First-principles data

crystal; space group; case; theory; remark; result
ZrSiO4; I41/amd; La on Zr's site next to a vacancy of O, charge +2, spin 1/2, about C1 symmetry, nucleus: O with 1 Si at 1.64 Å and 2 Zr at 2.13 to 2.28 Å, 2.7 Å from the atom with the most spin; r2SCAN on HSE06 geometries; "the defect's images may have set the spin's place; in a test radical the isotropic part was over 25% off the all-electron value"; "isotropic hyperfine parameter a for ¹⁷O -5.60 MHz; ¹⁷O anisotropic HFCC A_aniso (A∥ = A_iso + 2A_aniso) -2.71 MHz"
rutile TiO2; -; Rh incorporated on the Ti sublattice, charge +2, spin 3/2, about C2 symmetry, nucleus: O with 3 Ti at 1.93 to 1.99 Å, 4.5 Å from the atom with the most spin, mean of 4 alike; DD-PBE0 on HSE06 geometries; the ground state is unsure; "isotropic hyperfine parameter a for ¹⁷O -0.38 MHz; ¹⁷O anisotropic HFCC A_aniso (A∥ = A_iso + 2A_aniso) -0.74 MHz; Voronoi atomic spin population ρ 0.011 electrons"